Formula	System	Theory	Remark	Overall free-energy barrier ΔG‡ (25 °C, largest climb from the reactants or any earlier minimum) [kJ/mol]	log10 of the reaction rate per bond in 1/s from the Eyring equation at 25 °C with 1 M etchant
aqueous cleavage of the Si-O bond of SiF3-OSO2OH (a cluster model of SiO2 in sulfuric acid) by acid hydrolysis with H3O⁺	extra explicit waters: 3, etchant: 1 M, mechanism: associative	r2SCAN-D4/SMD//B3LYP-D4	this method missed its lab check; a lower path may exist; probably too high, as the hydronium must stay beside the bond	27.2	8.0